Simulation summary

w-Al0.67Sc0.33N(0001) capacitor (Mo(110) electrodes, shorted, V = 0), 8 cation planes thick, ordered alloy with zigzag chains of the rarer cation, bcc Mo strained to fit the film, single domain, with Si in place of all the outermost cations at its top interface, polarized toward the top interface, at the interface that the polarization points toward by r²SCAN+rVV10 (remark: not checked against measurements; the film reconstructed here) => areal density of contacts from the film's Si to the electrode's Mo 26.5 per nm², shortest length of contacts from the film's Si to the electrode's Mo 2.45 Å, mean length of contacts from the film's Si to the electrode's Mo 2.70 Å, areal density of contacts from the film's N to the electrode's Mo 1.2 per nm², shortest length of contacts from the film's N to the electrode's Mo 2.62 Å, mean length of contacts from the film's N to the electrode's Mo 2.62 Å